Computed values

## tetragonal Zr$_{3}$GeO$_{8}$(101)/hexagonal WN(0001) interface
r2SCAN+rVV10 results
remark: this method missed its lab check
film-normal component of the film material's bulk static dielectric tensor: 24.4
bulk high-frequency dielectric constant of the film material along the film normal: 4.86

## cubic SrF$_{2}$(111)/hexagonal WC(10-10) interface
r2SCAN+rVV10 results
remark: this method missed its lab check
film-normal component of the film material's bulk static dielectric tensor: 6.49
bulk high-frequency dielectric constant of the film material along the film normal: 2.18

## rhombohedral YOF(0001)/cubic CoSi$_{2}$(111) interface
r2SCAN+rVV10 results
remark: this method missed its lab check
film-normal component of the film material's bulk static dielectric tensor: 11.3
bulk high-frequency dielectric constant of the film material along the film normal: 3.11

## ferroelectric orthorhombic HfO$_{2}$(210)/tetragonal Mo$_{2}$N(101) interface, which rearranged
r2SCAN+rVV10 results
remark: this method missed its lab check
film-normal component of the film material's bulk static dielectric tensor: 19.4
bulk high-frequency dielectric constant of the film material along the film normal: 4.71

## orthorhombic YF$_{3}$(111)/body-centered cubic Nb(110) interface
r2SCAN+rVV10 results
remark: this method missed its lab check
film-normal component of the film material's bulk static dielectric tensor: 11.2
bulk high-frequency dielectric constant of the film material along the film normal: 2.57

## trigonal Ca(OH)$_{2}$(0001)/cubic TiC(100) interface
r2SCAN+rVV10 results
remark: this method missed its lab check
film-normal component of the film material's bulk static dielectric tensor: 4.34
bulk high-frequency dielectric constant of the film material along the film normal: 2.49

## Pmc21 AlGaN2(100) on P63mc MoN(11-20)
r2SCAN+rVV10 results
remark: this method missed its lab check
film-normal component of the film material's bulk static dielectric tensor: 8.63
bulk high-frequency dielectric constant of the film material along the film normal: 4.74

## trigonal La$_{2}$O$_{3}$(0001)/body-centered cubic Ta(111) interface
r2SCAN+rVV10 results
remark: this method missed its lab check
film-normal component of the film material's bulk static dielectric tensor: 24.9
bulk high-frequency dielectric constant of the film material along the film normal: 4.42

## trigonal Si$_{3}$N$_{4}$(10-10)/body-centered cubic Mo(110) interface
r2SCAN+rVV10 results
remark: this method missed its lab check
film-normal component of the film material's bulk static dielectric tensor: 7.84
bulk high-frequency dielectric constant of the film material along the film normal: 4.07

## P41212 TeO2(100) on Fm-3m Cu(111)
r2SCAN+rVV10 results
remark: this method missed its lab check
film-normal component of the film material's bulk static dielectric tensor: 21.1
bulk high-frequency dielectric constant of the film material along the film normal: 5.02

## orthorhombic AlGaN$_{2}$(100)/fcc Cu(110) interface
r2SCAN+rVV10 results
remark: this method missed its lab check
film-normal component of the film material's bulk static dielectric tensor: 8.63
bulk high-frequency dielectric constant of the film material along the film normal: 4.74

## t-HfO$_{2}$(101)/face-centered cubic Pt(111) interface, which rearranged
r2SCAN+rVV10 results
remark: this method missed its lab check
film-normal component of the film material's bulk static dielectric tensor: 66.3
bulk high-frequency dielectric constant of the film material along the film normal: 4.78

## trigonal La$_{2}$O$_{3}$(0001)/face-centered cubic Al(100) interface
r2SCAN+rVV10 results
remark: this method missed its lab check
film-normal component of the film material's bulk static dielectric tensor: 24.9
bulk high-frequency dielectric constant of the film material along the film normal: 4.42

## SiO$_{2}$(100) [P4$_{1}$2$_{1}$2]/face-centered cubic Rh(111) interface
r2SCAN+rVV10 results
remark: this method missed its lab check
film-normal component of the film material's bulk static dielectric tensor: 4.10
bulk high-frequency dielectric constant of the film material along the film normal: 2.25

## SiO$_{2}$(001) [P4$_{1}$2$_{1}$2]/cubic HfN(100) interface
r2SCAN+rVV10 results
remark: this method missed its lab check
film-normal component of the film material's bulk static dielectric tensor: 3.85
bulk high-frequency dielectric constant of the film material along the film normal: 2.24

## pyrochlore-type La$_{2}$Zr$_{2}$O$_{7}$(110)/face-centered cubic Rh(110) interface
r2SCAN+rVV10 results
remark: this method missed its lab check
film-normal component of the film material's bulk static dielectric tensor: 28.1
bulk high-frequency dielectric constant of the film material along the film normal: 4.48

## Pbam PbZrO3(001), distorted by relaxation, on Im-3m Fe(100)
r2SCAN+rVV10 results
remark: this method missed its lab check
film-normal component of the film material's bulk static dielectric tensor: 89.1
bulk high-frequency dielectric constant of the film material along the film normal: 5.72

## orthorhombic Si$_{2}$CN$_{4}$(100)/cubic Ir(111) interface
r2SCAN+rVV10 results
remark: this method missed its lab check
film-normal component of the film material's bulk static dielectric tensor: 5.17
bulk high-frequency dielectric constant of the film material along the film normal: 2.85

## trigonal SiO$_{2}$(10-10)/hexagonal WC(11-20) interface
r2SCAN+rVV10 results
remark: this method missed its lab check
film-normal component of the film material's bulk static dielectric tensor: 4.51
bulk high-frequency dielectric constant of the film material along the film normal: 2.43

## B1 MgO(100)/cubic TaN(100) interface, which rearranged
r2SCAN+rVV10 results
remark: this method missed its lab check
film-normal component of the film material's bulk static dielectric tensor: 9.38
bulk high-frequency dielectric constant of the film material along the film normal: 3.01

## monoclinic Al$_{2}$O$_{3}$(100)/hexagonal WN(10-10) interface
r2SCAN+rVV10 results
remark: this method missed its lab check
film-normal component of the film material's bulk static dielectric tensor: 8.03
bulk high-frequency dielectric constant of the film material along the film normal: 3.01

## Pnma CaZrO3(001) on Im-3m Nb(110)
r2SCAN+rVV10 results
remark: this method missed its lab check
film-normal component of the film material's bulk static dielectric tensor: 29.0
bulk high-frequency dielectric constant of the film material along the film normal: 4.29

## zinc-blende BN(110)/hexagonal Ti(0001) interface
r2SCAN+rVV10 results
remark: this method missed its lab check
film-normal component of the film material's bulk static dielectric tensor: 6.94
bulk high-frequency dielectric constant of the film material along the film normal: 4.47

## B1 MgO(100)/face-centered cubic Pt(100) interface
r2SCAN+rVV10 results
remark: this method missed its lab check
film-normal component of the film material's bulk static dielectric tensor: 9.38
bulk high-frequency dielectric constant of the film material along the film normal: 3.01